Relaxed structures from a DFT study of these cases:
- a Ga dangling bond (backed by three N) with Ge in place of the Ga near the interface of Si3N4 on the polar faces of GaN
- a Ga dangling bond (backed by three N) near the interface of Si3N4 on the polar faces of GaN

They can include metastable forms and reference structures, such as a clean host or a free molecule. Learned potentials proposed many of the starting structures, and made any amorphous part.

A periodic cell (Ga74GeH20N146Si50, charge +1, net moment 1 μB), relaxed in HSE06:
291
Lattice="11.4786 0 0 -0.4415 11.4701 0 -0.2932 -0.2245 23.9293" pbc="T T T"
H 7.239 10.296 0.026
N 10.161 1.232 0.445
N 0.029 6.63 0.54
N 9.184 4.406 0.685
N 6.994 1.966 0.822
N 3.839 2.714 0.841
N 0.762 3.567 0.836
N 6.13 4.981 0.764
N 2.165 8.857 0.839
N 10.537 9.636 0.792
N 4.304 11.088 0.779
N 1.685 0.433 0.868
N 3.055 5.776 0.89
N 8.304 7.357 0.93
N 5.265 8.078 0.903
N 7.416 10.401 1.012
Ga 8.74 2.5 1.25
Ga 10.133 7.839 1.349
Ga 9.229 10.972 1.316
Ga 6.529 0.27 1.449
Ga 0.401 1.682 1.359
Ga 5.691 3.174 1.409
Ga 10.951 4.876 1.413
Ga 4.753 6.261 1.418
Ga 1.779 7.029 1.366
Ga 0.839 10.181 1.393
Ga 3.377 0.901 1.454
Ga 2.581 4.082 1.466
Ga 7.845 5.561 1.457
Ga 3.916 9.337 1.493
Ga 6.999 8.613 1.564
N 0.351 1.742 3.341
N 8.796 2.505 3.274
N 10.965 4.832 3.338
N 10.103 7.844 3.315
N 9.217 10.936 3.3
N 6.532 0.193 3.406
N 3.475 0.946 3.41
N 5.652 3.261 3.374
N 2.567 3.998 3.412
N 7.873 5.548 3.381
N 4.814 6.315 3.392
N 1.688 7.088 3.357
N 3.908 9.362 3.416
N 0.811 10.119 3.369
N 7.001 8.61 3.47
Ga 1.678 0.449 3.975
Ga 10.087 1.235 3.988
Ga 7.011 1.995 3.95
Ga 3.9 2.734 4.023
Ga 0.799 3.51 3.993
Ga 9.209 4.267 3.978
Ga 6.102 5.028 4.019
Ga 3.022 5.804 3.976
Ga -0.055 6.599 4.015
Ga 8.349 7.332 4.016
Ga 2.12 8.858 4.018
Ga 10.525 9.644 3.972
Ga 7.455 10.425 4.005
Ga 5.228 8.081 4.057
Ga 4.344 11.153 4.052
N 7.004 1.984 5.933
N 9.211 4.272 5.936
N 10.522 9.642 5.938
N 1.682 0.453 5.96
N 10.087 1.219 5.958
N 3.9 2.74 5.981
N 0.805 3.509 5.955
N 6.112 5.029 5.967
N 3.019 5.801 5.95
N -0.07 6.579 5.966
N 8.339 7.34 5.962
N 5.224 8.091 5.997
N 2.128 8.869 5.973
N 7.451 10.41 5.963
N 4.342 11.153 6.003
Ga 6.56 0.206 6.589
Ga 3.443 0.96 6.594
Ga 0.372 1.73 6.606
Ga 8.76 2.491 6.579
Ga 5.672 3.241 6.583
Ga 2.572 4.021 6.59
Ga 10.975 4.786 6.586
Ga 7.881 5.549 6.562
Ga 4.781 6.295 6.596
Ga 1.708 7.079 6.588
Ga 10.098 7.873 6.598
Ga 7.001 8.621 6.574
Ga 3.892 9.364 6.605
Ga 0.803 10.142 6.603
Ga 9.212 10.907 6.606
N 8.755 2.493 8.539
N 5.661 3.23 8.55
N 10.989 4.786 8.544
N 7.873 5.559 8.505
N 1.715 7.08 8.537
N 6.992 8.624 8.526
N 6.545 0.192 8.565
N 3.443 0.957 8.565
N 0.382 1.726 8.591
N 2.576 4.009 8.564
N 4.784 6.284 8.551
N 10.104 7.898 8.554
N 3.889 9.353 8.557
N 0.81 10.136 8.585
N 9.208 10.903 8.575
Ga 9.201 4.298 9.124
Ga -0.058 6.596 9.134
Ga 8.329 7.348 9.118
Ga 5.232 8.076 9.137
Ga 4.32 11.136 9.137
Ga 1.695 0.434 9.217
Ga 10.079 1.222 9.186
Ga 6.994 1.977 9.181
Ga 3.894 2.737 9.177
Ga 0.827 3.512 9.232
Ga 6.123 5.013 9.155
Ga 3.011 5.795 9.195
Ga 2.128 8.85 9.214
Ga 7.438 10.391 9.188
Ga 10.539 9.671 9.277
N 8.336 7.371 11.036
N 10.067 1.235 11.132
N 9.194 4.336 11.051
N 6.125 4.966 11.115
N 3.006 5.781 11.147
N -0.062 6.63 11.057
N 5.238 8.048 11.079
N 4.25 11.114 11.117
N 1.742 0.417 11.231
N 6.994 1.961 11.154
N 3.882 2.681 11.19
N 0.826 3.521 11.237
N 2.142 8.823 11.177
N 7.411 10.396 11.168
N 10.554 9.742 11.321
Ga 6.485 0.175 11.734
Ga 8.78 2.563 11.696
Ga 10.952 4.867 11.653
Ga 7.866 5.615 11.72
Ga 4.793 6.246 11.712
Ga 10.085 7.887 11.733
Ga 6.995 8.579 11.707
Ge 3.459 0.923 11.809
Ga 0.341 1.718 11.842
Ga 5.678 3.204 11.789
Ga 1.669 7.037 11.817
Ga 3.916 9.254 11.762
Ga 2.582 4.054 11.941
Ga 9.122 10.995 11.868
Ga 0.917 10.067 12.023
H 0.26 1.476 13.38
N 8.955 2.942 13.547
N 6.095 0.079 13.568
N 10.798 5.192 13.585
N 8.083 5.764 13.633
N 5.015 6.095 13.605
N 9.992 7.807 13.627
N 6.982 8.272 13.594
N 1.396 7.128 13.737
N 4.058 8.676 13.743
N 2.959 4.266 13.8
N 9.028 -0.008 13.934
N 5.586 3.127 13.89
H -0.015 4.529 14.009
N 1.571 9.813 13.952
H 6.558 3.401 14.08
Si 9.16 4.566 14.081
H 4.257 9.604 14.142
Si 8.399 7.407 14.155
Si 5.498 7.602 14.2
Si -0.223 6.829 14.267
Si 4.555 4.651 14.373
H 0.472 2.646 14.472
Si 2.381 8.328 14.487
H 9.322 10.961 14.487
Si 6.965 11.18 14.627
Si 5.693 1.382 14.671
Si 8.878 1.712 14.717
N 0.567 3.401 15.151
N 7.314 1.375 15.327
Si 2.184 3.913 15.279
Si 0.906 10.594 15.255
N 1.548 0.799 15.502
N 9.215 4.313 15.744
N 10.686 10.651 15.672
N 3.382 2.744 15.842
N 4.684 0.49 15.91
N 10.136 1.835 15.9
N 5.694 7.647 15.906
N 8.467 7.852 15.857
N 6.586 10.171 15.921
N -0.392 6.782 16.012
N 4.702 4.838 16.096
Si 10.631 3.461 16.175
N 2.808 8.037 16.168
Si -0.074 0.802 16.289
Si 3.037 1.185 16.287
H 9.045 5.094 16.362
N 1.951 5.258 16.399
Si 7.039 8.585 16.442
Si 9.805 7.577 16.9
Si 4.379 7.928 16.903
N 1.291 10.018 16.888
Si 5.28 10.866 16.93
Si 4.537 3.348 16.995
H 6.447 2.086 17.105
Si 3.44 5.399 17.212
Si 0.494 5.752 17.157
Si -0.36 10.192 17.296
N 4.243 9.581 17.513
N 11.079 4.214 17.614
Si 2.512 9.16 17.603
N 5.692 2.368 17.731
H 6.817 6.047 17.843
N 2.593 1.361 17.924
N 10.301 8.912 17.932
N -0.13 0.31 18.002
N 9.405 6.425 18.09
N 4.063 6.703 18.104
N 6.841 0.122 18.177
N 3.493 4.005 18.203
N 7.082 8.773 18.151
H 2.056 0.615 18.34
N 0.607 6.751 18.584
H 8.73 2.146 18.723
Si 7.934 5.988 18.801
Si 2.682 2.728 18.947
Si 7.37 10.365 18.881
N 9.665 2.209 19.111
Si 10.069 3.89 19.053
Si 5.893 1.279 19.165
N 8.363 4.424 19.344
N 2.114 8.846 19.331
Si 10.374 0.684 19.42
Si 10.573 6.513 19.377
N 8.982 10.675 19.49
Si 10.11 9.297 19.635
Si 6.507 8.125 19.72
Si 4.281 6.277 19.829
Si 1.606 7.265 19.938
N 4.981 -0.076 19.955
N 1.317 3.03 19.976
N 3.844 2.279 20.105
N 10.942 4.978 20.075
N 5.43 4.9 20.177
N 7.502 6.859 20.247
N 2.568 5.862 20.269
N 9.897 7.774 20.315
N 4.9 7.925 20.269
N 6.646 9.753 20.318
N 6.41 2.477 20.372
Si 7.117 4.046 20.443
N 2.144 0.32 20.501
Si 1.135 4.658 20.617
N -0.022 9.89 20.579
Si 1.722 10.063 20.574
Si 3.778 0.723 20.803
Si 4.905 3.359 20.762
Si 4.787 9.736 20.804
N 10.996 0.933 21.137
Si 1.136 1.599 21.057
H -0.381 10.7 21.099
N 0.697 7.36 21.545
Si 8.695 7.371 21.47
H 0.15 8.219 21.495
N 3.143 9.887 21.667
Si 7.267 10.09 21.918
N 8.374 0.276 22.15
N 7.364 4.304 22.178
N 0.777 4.828 22.324
N 8.203 8.739 22.323
N 4.517 3.629 22.415
N 9.548 6.024 22.359
N 5.534 10.145 22.401
H 7.569 0.824 22.471
N 4.076 0.936 22.477
Si 9.81 1.255 22.505
N 1.678 2.299 22.542
N 10.124 3.03 22.525
H 5.485 6.115 22.565
Si -0.166 6.232 22.642
Si 8.971 4.395 22.839
Si 5.785 4.719 22.942
Si 3.428 2.402 23.049
Si 0.38 3.35 23.043
Si 4.056 10.825 22.957
H 1.928 8.634 23.749
H 10.174 9.394 23.702
H 5.012 7.905 23.815
H 7.96 7.291 23.851

A periodic cell (Ga74GeH20N146Si50), relaxed in HSE06:
291
Lattice="11.4786 0 0 -0.4415 11.4701 0 -0.2932 -0.2245 23.9293" pbc="T T T"
H 7.247 10.297 0.022
N 10.162 1.231 0.444
N 0.031 6.63 0.538
N 9.184 4.405 0.683
N 6.995 1.965 0.814
N 3.84 2.714 0.836
N 0.763 3.566 0.832
N 6.132 4.981 0.761
N 2.167 8.857 0.837
N 10.539 9.636 0.791
N 4.305 11.088 0.775
N 1.686 0.432 0.859
N 3.057 5.777 0.883
N 8.306 7.358 0.929
N 5.266 8.078 0.9
N 7.418 10.402 1.01
Ga 8.74 2.5 1.252
Ga 9.232 10.972 1.32
Ga 6.531 0.27 1.449
Ga 0.404 1.682 1.359
Ga 5.692 3.173 1.408
Ga 10.952 4.875 1.413
Ga 4.754 6.261 1.418
Ga 1.781 7.03 1.367
Ga 10.135 7.84 1.352
Ga 0.841 10.182 1.394
Ga 3.377 0.902 1.452
Ga 2.583 4.083 1.465
Ga 7.846 5.562 1.457
Ga 3.917 9.338 1.493
Ga 7 8.614 1.564
N 0.354 1.742 3.337
N 8.797 2.505 3.271
N 10.967 4.832 3.336
N 10.106 7.845 3.314
N 9.219 10.938 3.3
N 6.534 0.195 3.402
N 3.476 0.947 3.403
N 5.654 3.261 3.369
N 2.569 4 3.407
N 7.875 5.549 3.379
N 4.816 6.316 3.388
N 1.691 7.089 3.354
N 3.909 9.363 3.412
N 0.814 10.121 3.366
N 7.003 8.612 3.467
Ga 1.681 0.451 3.983
Ga 10.091 1.237 3.993
Ga 7.012 1.995 3.957
Ga 3.901 2.734 4.026
Ga 0.802 3.509 3.998
Ga 9.211 4.268 3.982
Ga 6.102 5.029 4.022
Ga 3.023 5.805 3.981
Ga -0.053 6.6 4.018
Ga 8.351 7.333 4.019
Ga 2.122 8.861 4.024
Ga 10.529 9.646 3.979
Ga 7.455 10.427 4.01
Ga 5.228 8.083 4.061
Ga 4.344 11.156 4.055
N 7.006 1.985 5.931
N 9.214 4.274 5.934
N 3.021 5.803 5.948
N 10.527 9.646 5.939
N 1.686 0.455 5.956
N 10.092 1.222 5.957
N 3.901 2.742 5.975
N 0.808 3.51 5.954
N 6.114 5.03 5.964
N -0.067 6.581 5.964
N 8.342 7.342 5.961
N 5.225 8.095 5.995
N 2.13 8.873 5.972
N 7.452 10.413 5.962
N 4.343 11.156 5.997
Ga 6.557 0.207 6.602
Ga 3.446 0.963 6.612
Ga 0.38 1.73 6.622
Ga 8.761 2.491 6.585
Ga 5.671 3.241 6.594
Ga 2.577 4.02 6.6
Ga 10.979 4.787 6.592
Ga 7.883 5.551 6.567
Ga 4.782 6.298 6.601
Ga 1.712 7.083 6.594
Ga 10.102 7.876 6.603
Ga 7.002 8.623 6.58
Ga 3.894 9.371 6.616
Ga 0.808 10.15 6.619
Ga 9.214 10.91 6.612
N 8.758 2.495 8.539
N 5.662 3.232 8.547
N 10.99 4.788 8.544
N 7.877 5.562 8.505
N 4.787 6.288 8.549
N 1.717 7.084 8.537
N 6.995 8.626 8.524
N 6.542 0.193 8.565
N 3.445 0.963 8.559
N 0.391 1.725 8.595
N 2.578 4.012 8.56
N 10.107 7.902 8.553
N 3.891 9.359 8.557
N 0.817 10.147 8.591
N 9.211 10.907 8.573
Ga 9.203 4.298 9.129
Ga -0.055 6.599 9.139
Ga 8.332 7.352 9.123
Ga 5.231 8.082 9.143
Ga 10.089 1.226 9.192
Ga 6.992 1.977 9.188
Ga 3.891 2.732 9.222
Ga 0.833 3.512 9.238
Ga 6.123 5.012 9.159
Ga 3.013 5.794 9.199
Ga 2.132 8.856 9.22
Ga 7.438 10.397 9.19
Ga 4.307 11.149 9.186
Ga 1.72 0.443 9.279
Ga 10.546 9.679 9.282
N 8.341 7.373 11.039
N 10.069 1.24 11.133
N 9.197 4.337 11.054
N 6.133 4.974 11.112
N 3.006 5.792 11.146
N -0.061 6.631 11.059
N 5.241 8.048 11.081
N 4.247 11.117 11.123
N 6.994 1.96 11.156
N 3.881 2.705 11.179
N 0.828 3.526 11.236
N 2.144 8.826 11.179
N 7.421 10.395 11.162
N 1.757 0.433 11.252
N 10.555 9.743 11.317
Ga 6.463 0.161 11.716
Ga 8.776 2.56 11.697
Ga 10.96 4.864 11.651
Ga 7.867 5.616 11.716
Ga 4.795 6.248 11.708
Ga 10.09 7.894 11.733
Ga 6.996 8.584 11.706
Ga 3.925 9.286 11.749
Ga 0.364 1.706 11.84
Ga 5.656 3.202 11.771
Ga 1.674 7.044 11.817
Ga 2.605 4.039 11.923
Ga 9.125 11 11.86
Ga 0.934 10.105 12.004
Ge 3.48 0.952 12.118
H 0.224 1.507 13.383
N 8.952 2.945 13.549
N 6.115 0.024 13.556
N 10.797 5.193 13.585
N 8.085 5.766 13.632
N 5.018 6.092 13.604
N 9.992 7.808 13.629
N 6.982 8.271 13.596
N 1.397 7.122 13.74
N 4.054 8.672 13.743
N 2.953 4.278 13.799
N 9.034 -0.005 13.938
N 5.58 3.125 13.878
H -0.014 4.53 14.006
N 1.558 9.802 13.96
H 6.552 3.386 14.083
Si 9.158 4.567 14.077
Si 8.398 7.407 14.15
H 4.257 9.605 14.131
Si 5.493 7.602 14.194
Si -0.222 6.829 14.263
Si 4.554 4.642 14.362
H 0.463 2.651 14.463
Si 2.379 8.33 14.482
H 9.332 10.97 14.487
Si 5.643 1.345 14.603
Si 6.971 11.176 14.623
Si 8.856 1.712 14.714
N 0.562 3.397 15.154
N 7.282 1.371 15.299
Si 2.181 3.91 15.269
Si 0.9 10.592 15.255
N 1.531 0.798 15.51
N 9.213 4.319 15.743
N 10.678 10.646 15.679
N 3.372 2.742 15.843
N 4.669 0.473 15.896
N 10.116 1.834 15.908
N 5.693 7.645 15.904
N 8.467 7.849 15.857
N 6.592 10.17 15.925
N -0.391 6.78 16.013
N 4.703 4.83 16.092
Si 10.624 3.458 16.171
N 2.805 8.036 16.171
Si -0.087 0.801 16.285
Si 3.03 1.179 16.273
H 9.05 5.104 16.357
N 1.95 5.252 16.403
Si 7.037 8.583 16.437
Si 9.805 7.577 16.897
Si 4.377 7.926 16.899
N 1.289 10.021 16.894
Si 5.276 10.865 16.915
Si 4.534 3.339 16.984
H 6.421 2.055 17.073
Si 3.444 5.392 17.205
Si 0.493 5.748 17.153
Si -0.362 10.194 17.298
N 4.245 9.578 17.516
N 11.072 4.211 17.612
Si 2.512 9.159 17.596
N 5.688 2.353 17.72
H 6.813 6.047 17.843
N 2.599 1.354 17.92
N 10.302 8.909 17.934
N -0.137 0.31 18.005
N 9.403 6.427 18.09
N 4.064 6.697 18.101
N 6.844 0.117 18.172
N 3.499 4.001 18.203
N 7.084 8.766 18.151
H 2.055 0.611 18.331
N 0.605 6.745 18.585
H 8.742 2.141 18.684
Si 7.932 5.989 18.798
Si 2.679 2.724 18.938
Si 7.369 10.359 18.875
Si 10.066 3.888 19.049
N 9.657 2.206 19.117
Si 5.901 1.274 19.152
N 8.36 4.424 19.341
N 2.113 8.843 19.331
Si 10.37 0.682 19.419
Si 10.571 6.511 19.375
N 8.979 10.671 19.494
Si 10.109 9.294 19.634
Si 6.505 8.122 19.716
Si 4.279 6.274 19.821
Si 1.605 7.263 19.934
N 4.981 -0.072 19.952
N 1.309 3.027 19.967
N 3.826 2.285 20.115
N 10.936 4.975 20.074
N 5.429 4.9 20.176
N 7.5 6.857 20.247
N 2.567 5.858 20.268
N 9.897 7.772 20.316
N 4.898 7.923 20.267
N 6.643 9.751 20.314
N 6.402 2.476 20.363
Si 7.114 4.043 20.438
N 2.143 0.317 20.5
Si 1.131 4.655 20.611
N -0.023 9.887 20.581
Si 1.722 10.06 20.571
Si 3.776 0.725 20.799
Si 4.9 3.36 20.756
Si 4.786 9.737 20.798
N 10.995 0.932 21.137
Si 1.135 1.598 21.051
H -0.38 10.699 21.098
N 0.697 7.359 21.545
Si 8.694 7.369 21.467
H 0.151 8.218 21.495
N 3.143 9.885 21.664
Si 7.265 10.089 21.912
N 8.374 0.275 22.149
N 7.365 4.299 22.174
N 0.775 4.826 22.319
N 8.201 8.739 22.319
N 4.519 3.628 22.413
N 9.546 6.023 22.358
N 5.534 10.145 22.397
H 7.57 0.821 22.477
N 4.075 0.934 22.474
Si 9.81 1.254 22.505
N 1.678 2.299 22.536
N 10.123 3.029 22.523
H 5.489 6.113 22.561
Si -0.166 6.231 22.641
Si 8.971 4.393 22.837
Si 5.787 4.717 22.939
Si 3.429 2.401 23.044
Si 0.381 3.349 23.04
Si 4.056 10.824 22.954
H 1.928 8.634 23.746
H 10.176 9.395 23.702
H 7.963 7.292 23.849
H 5.014 7.906 23.812
